SrCeO3 (strontium cerate) (space group P3m1, No. 156) was studied in DFT-r2SCAN, where its harmonic average of the effective mass of holes over crystal directions equals 2.826 m₀, its G_H equals 33.21 GPa, its Young's modulus E in the Hill approximation equals 90.61 GPa, its elastic modulus C11 equals 188.2 GPa and its elastic modulus C12 equals 132.9 GPa.
Within DFT-PBE, Li2S3 (lithium trisulfide) (space group Cmc2_1, No. 36) is found to have an E_f of -0.71 eV per atom.